First-principles data

* Y2Co2Ga (P4/mbm), neutral Co vacancy, 30-atom cell: DFT-HSE06 average DOS within approximately ±0.4 eV of the Fermi level 0.485 states/eV per atom, degree of spin polarisation around EF -13.85 %, total spin magnetic moment of the cell 11.14 Bohr magnetons, largest local magnetic moment (spin contribution) 1.790 Bohr magnetons
* hexagonal TaMo3S6Se2 (No. 187), Cl_S center (site 3 of 3), 1 in every 18 substituted: MVS average DOS within approximately ±0.4 eV of the Fermi level 0.331 states/eV per atom
* hexagonal BaPtBi (No. 187), La_Ba center, 1 in every 8 substituted: r2SCAN+SOC average DOS within approximately ±0.4 eV of the Fermi level 0.563 states/eV per atom
* cubic Hf4Co7Ge6 (No. 229), Nb_Co center (6-fold site), 1 in every 14 substituted: DFT-PBEsol average DOS within approximately ±0.4 eV of the Fermi level 0.522 states/eV per atom
* orthorhombic PtNi5Al6 (No. 47), Pt_Al× center (next to 6 Al, 6 Ni and 2 Pt), 24-atom supercell: DFT (LDA) average DOS within approximately ±0.4 eV of the Fermi level 0.464 states/eV per atom
* Nb2WTiSi4 (Pmm2), Ta substituting for W, 1 in 4: DFT-HSE06 (remark: doubtful: the cell isn't fully relaxed) average DOS within approximately ±0.4 eV of the Fermi level 0.349 states/eV per atom
* NbB2 (P-3m1), V substituting for Nb, 1 in 18: GAM average DOS within approximately ±0.4 eV of the Fermi level 0.317 states/eV per atom
* hexagonal ZrNi6Si4 (No. 187), Ga_Si center (6-fold site), 1 in every 12 substituted: BEEF-vdW average DOS within approximately ±0.4 eV of the Fermi level 0.529 states/eV per atom
* hexagonal Hf2Zr7 (No. 189), Ta_Zr center (11-fold site), 1 in every 21 substituted: LDA (VWN) average DOS within approximately ±0.4 eV of the Fermi level 1.241 states/eV per atom
* monoclinic Sn4S3SeTe4 (No. 8): DFT-r2SCAN average DOS within approximately ±0.4 eV of the Fermi level 0.316 states/eV per atom
* CaYAgIn (F-43m), neutral Y-on-Ca antisite, 32-atom cell: r2SCAN+D3(BJ)-ATM average DOS within approximately ±0.4 eV of the Fermi level 0.486 states/eV per atom
* SrPdRuGe2 (I-4m2): DFT-PBEsol average DOS within approximately ±0.4 eV of the Fermi level 0.413 states/eV per atom